Calculated properties

rearranged fluorinated m-ZrO2(-111) with surface F, after 4.5 O/nm² are each replaced by 2 F, removal of one surface atom as ZrF4(g), surface unit cell of 1.33 nm²; r2SCAN+rVV10 (remark: not checked against measurements; a rebuilt layer, which a real surface needn't reach; an upper bound); energy of removal at the most favourable site found, using surface ligands where any are needed 2.71 eV
low-density amorphous InGaZnO4 (5.53 g/cm³), In atom (bonded to 6 O; 3.01 Å from the defect) at an O vacancy holding two H (charge +2; as one H on metal and a hydroxyl; the missing O was bonded to 2 In and 2 Zn; nearest metals In at 1.9 Å, In at 2.1 Å, Zn at 2.4 Å, Zn at 3.1 Å and Ga at 3.6 Å); HSE06 on r2SCAN geometries (remark: such values missed their lab check, which had only other elements; a learned potential made the glass); ¹¹⁵In nuclear quadrupole coupling constant (C_Q) 249 MHz